formula; symmetry; system; method; remark; result
rhombohedral Ni₂H; #166; uniaxial [0001] strain of +1%; LAK; -; "density of states within about 0.2 eV of the Fermi level 1.175 states/eV per atom; mean Fermi velocity 2.371 10⁵ m/s; spin polarisation near the Fermi level -76.26 %; largest spin moment on one atom 0.589 μB"
tetragonal RuCoGaAl; #99; -; optB88-vdW; -; "density of states within about 0.2 eV of the Fermi level 0.595 states/eV per atom; mean Fermi velocity 3.541 10⁵ m/s"
orthorhombic WTiO₄; #65; +3% biaxial strain parallel to (010); LDA; -; density of states within about 0.2 eV of the Fermi level 0.674 states/eV per atom
NbSSe; -; 2D sheet; LDA (VWN)+SOC; -; density of states within about 0.2 eV of the Fermi level 0.892 states/eV per atom
monoclinic Mg₂ZnSi₂; #13; -; rev-vdW-DF2; doubtful; density of states within about 0.2 eV of the Fermi level 0.195 states/eV per atom
orthorhombic PdAl₄; #68; -; PBE; doubtful; density of states within about 0.2 eV of the Fermi level 0.368 states/eV per atom
TiMoN2; P-6m2; at 4 GPa; PBEsol; doubtful: the average over energy may be far from the value at the Fermi level itself, and can even change the other way; density of states within about 0.2 eV of the Fermi level 0.566 states/eV per atom
orthorhombic iron tetraboride; #58; (100)-plane biaxial strain: -2.4%, cell clamped out of plane; PBEsol; -; "density of states within about 0.2 eV of the Fermi level 0.319 states/eV per atom; energy relative to the unstrained cell 21.40 meV/atom; mean in-plane stress, positive in tension -21.09 GPa"